yttrium iodide YI$_9$ (R$\bar{3}$c, #167) by r²SCAN+rVV10 → magnetic moment 0.00 μB per atom
Li2Te2O5 (C2/c) by r²SCAN+rVV10 → magnetic moment 0.00 μB per atom
Bi$_2$CsClF$_6$ (P$\bar{3}$m1, #164) by r²SCAN+rVV10 → magnetic moment 0.00 μB per atom
TiO2 (P6222) by hybrid DFT (HSE06) → magnetic moment 0.00 μB per atom
lithium manganese vanadium fluoride LiMnVF$_6$ (P321, #150) by r²SCAN+U → magnetic moment 0.33 μB per atom
tricalcium uranate (R3, #146) by DFT (r2SCAN) → magnetic moment 0.00 μB per atom
sodium titanium chloride Na$_2$TiCl$_4$ (Pbam, #55) by r²SCAN+U → magnetic moment 0.00 μB per atom
potassium magnesium cadmium arsenide K$_2$MgCdAs$_2$ (Ibam, #72) by HSEsol → magnetic moment 0.00 μB per atom
AlP (Aem2) by DFT (r2SCAN) → magnetic moment 0.00 μB per atom
TaWB6 (P63/mmc) by DFT (r2SCAN) → magnetic moment 0.00 μB per atom
yttrium scandium germanide YScGe (P4/nmm, #129) by DFT (PBE) → magnetic moment 0.00 μB per atom
As$_2$I$_4$NH$_3$ (P1, #1) by rev-vdW-DF2 → magnetic moment 0.00 μB per atom
KHgIn (Pnma) by DFT (r2SCAN) → magnetic moment 0.00 μB per atom
TlY2CoO5 (Immm) by DFT (r2SCAN) → magnetic moment 0.00 μB per atom
lithium copper aluminum selenide LiCuAl$_2$Se$_4$ (I$\bar{4}$, #82) by DFT (r2SCAN) → magnetic moment 0.00 μB per atom
lithium copper tantalum telluride LiCu$_2$TaTe$_4$ (P$\bar{4}$2m, #111) by r²SCAN+rVV10 → magnetic moment 0.00 μB per atom